formula; space group; case; theory; remark; result
Ta3Co4Ge4; Immm; -; GGA-PBEsol; without LO-TO splitting; top zone-centre optical mode 336 1/cm
Hf4ZrN4; I4/m; -; r2SCAN meta-GGA; -; bulk elastic modulus 238 GPa
iron monosilicide; Pm-3m; +0.5% equibiaxial strain in (111); r2SCAN meta-GGA; -; "strain energy per atom 0.646 meV per atom; average in-plane stress (σxx + σyy)/2 (tensile > 0) 1.963 GPa"
ZrPt2Se3Te3; P3m1; -; rVV10; -; bulk elastic modulus 46 GPa